DFT results

DFT-r2SCAN run on cobalt disilicide in Fm-3m, interstitial Ar atom (Ar(i)), most stable configuration, Ar on the site of a displaced Co atom, 8 Si and 1 Co neighboring Ar, host Co left off lattice positions finished: shortest argon-silicon distance = 2.63 angstrom, shortest argon-cobalt distance = 2.95 angstrom, distance from Ar to the nearest ideal Co lattice site (vacant) = 0.34 angstrom